We ran PBE on FeAlNP in #156 (in the FeAlNAs lattice) and found that its density of states within about 0.2 eV of the Fermi energy is 0.742 states/eV per atom, its Fermi velocity averaged over the Fermi surface is 2.636 10⁵ m/s, its degree of spin polarisation around EF is -39.38 % and its highest spin moment of any atom is 3.365 μ_B.